r2SCAN+rVV10 predicts that Ag$_{2}$Mn$_{3}$Te$_{4}$ (I$\bar{4}$2m, tetragonal) has a largest local moment of 4.30 μ_B, a J$_{s}$ of 0.00 T and a magnetic energy difference ΔE = E$_{other}$ − E$_{FM}$ (lowest-energy other order) of -210.8 meV per magnetic atom.
r²SCAN predicts that KCuCrS$_{3}$ (Cmcm, orthorhombic) (remark: the magnetic order is undecided) has a largest local moment of 2.72 μ_B, a J$_{s}$ of 0.21 T, an absolute value of the spin polarization at E$_{F}$ of 78 % and a magnetic energy difference ΔE = E$_{other}$ − E$_{FM}$ (lowest-energy other order) of 2 meV per magnetic atom.
r²SCAN predicts that Ni$_{4}$PdPt (C2/m, monoclinic) has a largest local moment of 0.90 μ_B, a J$_{s}$ of 0.62 T, an absolute value of the spin polarization at E$_{F}$ of 77 % and a magnetic energy difference ΔE = E$_{other}$ − E$_{FM}$ (lowest-energy other order) of 60 meV per magnetic atom.
r²SCAN gives Li5NiN2 (P6/mmm) a largest local moment of 0.73 μ_B, a J$_{s}$ of 0.14 T, an absolute value of the spin polarization at E$_{F}$ of 97 % and a magnetic energy difference ΔE = E$_{other}$ − E$_{FM}$ (lowest-energy other order) of 7 meV per magnetic atom.
r²SCAN predicts that Na$_{3}$Mn$_{4}$Sb$_{4}$ (I4mm, tetragonal) has a largest local moment of 4.09 μ_B, a J$_{s}$ of 0.00 T, an absolute value of the spin polarization at E$_{F}$ of 0.0 % and a magnetic energy difference ΔE = E$_{other}$ − E$_{FM}$ (lowest-energy other order) of -195.3 meV per magnetic atom.
GGA-PBE gives GdPd$_{2}$Si$_{2}$ (I4/mmm, tetragonal) a largest local moment of 7.00 μ_B, a J$_{s}$ of 0.00 T, an absolute value of the spin polarization at E$_{F}$ of 0.0 % and a magnetic energy difference ΔE = E$_{other}$ − E$_{FM}$ (lowest-energy other order) of -6 meV per magnetic atom.
r2SCAN+U gives MgMn$_{3}$Fe$_{8}$O$_{16}$ (P$\bar{4}$m2, tetragonal) a largest local moment of 4.00 μ_B, a J$_{s}$ of 0.94 T and a magnetic energy difference ΔE = E$_{other}$ − E$_{FM}$ (lowest-energy other order) of -142 meV per magnetic atom.
r2SCAN+rVV10 gives VSCl (Pmmn, orthorhombic) (remark: the magnetic order is undecided) a largest local moment of 1.76 μ_B and a J$_{s}$ of 0.39 T.